DFT results

[RPBE] Ti substituting for Al at the Σ3 (111)[1-10] symmetric tilt grain boundary in CsCl-type RuAl, number of solute atoms per unit GB area = 1.62 nm⁻² (remark: not checked against measurements; the solute's site lies off the boundary plane): segregation energy from the same sort of site in bulk RuAl (negative if bound) (most stable site) = 0.24 eV